## 2H-LiTaS₂ in P6₃/mmc
r2SCAN+rVV10 results
net spin moment: 0.00 μB per atom

## CsRbCu2O2 in Immm
r²SCAN results
atomic volume: 23.2 A^3/atom